Simulation summary

KNa₂YCl₆ (R3), ε_biax = -1.5% in the (0001) plane by MN12-SX => calculated band gap 6.24 eV
Co₂Al₃ (I4/mmm), at a pressure of 3 GPa by r²SCAN => calculated band gap 0.00 eV